argon–krypton neutral-atom pair in isolation, lowest electronic state found, head-on collision, by centre-of-mass energy by scalar-relativistic LDA (remark: the same calculation in r2SCAN missed its lab check on noble gases' repulsion below 80 eV) → apsis of the collision at 1000 eV 0.536 Å, apsis of the collision at 3000 eV 0.3615 Å
AlN in P63mc, slip by 1/3[-12-10] on (10-10), between atomic planes 0.90 Å apart, between its closer planes by DFT-r2SCAN → magnitude of the slip vector 3.107 Å
splitting of adsorbed MoO into molybdenum and oxygen adatoms on the (110) face of molybdenum already covered with 7.1 carbon atoms per square nanometer, 1.12 nm² cell by r2SCAN+rVV10//rev-vdW-DF2 (remark: the same calculation in rev-vdW-DF2 missed its lab check on clean surfaces' barriers; the layer has a lower arrangement that the search missed; the surface itself rearranges; the layer rearranges into a higher form than its reference, and a lower one may exist; the search may have missed a lower arrangement of the layer; may include a further rebuilding of the surface; only an estimate, as no saddle converged) → transition-state destabilization relative to the clean surface, both energies referenced to the gas (positive = less stable) -1.10 eV
one additional H atom incorporated in an amorphous Ti42Si8N50 matrix, in one cell, at the most stable site, with nearby atoms Ti 2.06, Ti 2.08, Ti 2.16, Ti 2.27 Å away by DFT-r2SCAN (remark: a learned potential made the glass) → H vib. freq. (lowest of 3, fixed host) 764 cm⁻¹, rigid-host ν_vib(H) for the middle of the three modes 814 cm⁻¹, wavenumber of the highest of three localised hydrogen modes in a rigid host 1101 cm⁻¹
low-density a-InGaZnO4 model with ρ = 4.75 g·cm⁻³, O atom (bonded to 1 Ga and 2 Zn; 3.46 Å from the defect) at an O vacancy (charge 0; the missing O was bonded to 2 In and 1 Zn; nearest metals Zn at 1.6 Å, In at 1.9 Å, In at 2.5 Å, Ga at 3.0 Å and Ga at 3.5 Å) by LAK on r2SCAN geometries (remark: such values missed their lab check; a learned potential made the glass) → nuclear quadrupole coupling constant C_Q of ¹⁷O 4.56 MHz
trimethylsilylated α-cristobalite SiO2(101) (2.4 OSiMe3/nm², 2.4 OH/nm²), surface Si atom (bonded to O and 3 C; 1.4 Å below the surface's top heavy atom; one of 4 alike) by HSE06 ΔSCF on r2SCAN+rVV10 geometries (remark: its lab check passed, but had no case like this; one of several forms of this termination) → Si 2p3/2 binding energy (referenced to the vacuum level, calibrated to one measured line) 105.71 eV, ΔBE(Si 2p3/2) vs. the substrate peak -2.15 eV
N2O adsorbed on amorphous Si3N4 with 4.3 NH2 and 4.3 NH per nm², coverage 0.86 per nm², intact by RPBE-D3//r2SCAN+rVV10 (remark: not checked against measurements; one small patch, and a learned potential made the glass; the surface is metastable, as it has a lower form) → energy of adsorption, negative when adsorption is favorable -0.34 eV
amorphous In-Ga-Zn oxide (In:Ga:Zn = 10:1:1), In atom (bonded to 5 O and 1 H; to 5 O without the defect; 2.10 Å from the defect) at an O vacancy holding two H (charge 0; as two H on metals; the missing O was bonded to 3 In and 1 Zn; nearest metals In at 2.1 Å, In at 2.2 Å, Zn at 2.3 Å, In at 3.1 Å and In at 3.2 Å) by DFT-r2SCAN (remark: not checked against measurements; a learned potential made the glass; with the core hole its sign may differ) → initial-state In 1s core-level binding energy shift relative to the In average in the defect-free film -0.08 eV, In 1s binding energy shift in the initial-state approximation, relative to the same atom without the defect -0.01 eV
NiCuSb2 in P-3m1, No. 164 by RPBE (remark: not checked against measurements) → EPC constant λ 0.334, transport electron-phonon coupling constant λ_tr along a 0.337, transport electron-phonon coupling strength λ_tr for current along c 0.346, Allen-Dynes logarithmic average phonon frequency 11.5 meV
h-BN (monolayer, free-standing), defect: Ga_B by dielectric-dependent range-separated hybrid r2SCAN → favored charge state with the Fermi energy at the gap centre 0.00 e, q_max (stable charge states) 0.00 e, smallest stable q (signed) -1 e
indium zinc oxide (amorphous, 5 In per 1 Zn), metal with a share of the trapped electrons at an O vacancy (charge 0) by LAK ΔSCF on r2SCAN geometries (remark: not checked against measurements; a learned potential made the glass; most sites may ionize in a larger cell; some sites aren't minima in HSE06; some sites include a lasting rearrangement of the glass) → site-averaged In 3d CLS in 5-fold oxygen coordination (4 sites, site BE minus mean In BE in the defect-free film) -0.46 eV
SiCl2I2 adspecies on the Si termination of C54 TiSi2(111) by rev-vdW-DF2 (remark: this method missed its lab check) → E_ad (negative = bound) -0.61 eV, E_f (vs. HCl(g), SiH4(g), HI(g), H2(g)) -3.47 eV